Computed values

## reaction Zn(C2H5)(dmap)* → Zn(dmap)* + C2H5* on Cu(111), dmap: 1-dimethylamino-2-propoxide
RPBE//rev-vdW-DF2 results
remark: this method puts whole depositions too far uphill
reaction energy for separately adsorbed reactants and products: 0.08 eV

## HfO2/SiO2 on Si(110), O atom (bonded to 1 Si at 1.61 Å and 1 Hf at 1.96 Å with an angle of 133°; 0.8 Å into the amorphous SiO2 from the SiO2/HfO2 interface nearest the channel's lower face) in a stack
HSE06 ΔSCF results
remark: atoms' shifts narrowly missed their lab check; one small model of the interface
O 1s binding energy shift with respect to the average peak position within the amorphous SiO2 on the upper surface of the channel: -1.26 eV

## MgO (space group Fm-3m), B on Mg's site next to Na on Mg's site, charge 0, Cs symmetry, atom: the defect's B, with 3 O, 1 Na and 2 Mg as neighbours
r2SCAN results
highest single-atom vibrational wavenumber with all other atoms frozen: 1047 1/cm
Einstein wavenumber along the intermediate principal axis (all other atoms fixed): 957 1/cm
Einstein wavenumber along the softest principal axis (all other atoms fixed): 652 1/cm

## gas-phase EI fragmentation WH2Cl4 + e⁻ → [WHCl4]⁺ + H + 2e⁻
CCSD(T)//ωB97X-D3(BJ) results
remark: not checked against measurements
thermodynamic threshold (T = 0 K): 10.17 eV